Simulation summary

Crystal, Symmetry, Method, Imaginary dielectric function ε2 (interband only) at 0.5 eV, Imaginary dielectric function ε2 (interband only) at 0.75 eV, Imaginary dielectric function ε2 (interband only) at 1 eV, Imaginary dielectric function ε2 (interband only) at 1.25 eV, Imaginary dielectric function ε2 (interband only) at 1.5 eV, Imaginary dielectric function ε2 (interband only) at 2 eV
TbH2, Fm-3m, DFT-r2SCAN, 0.00, 0.00, 0.00, 0.00, 0.00, 0.23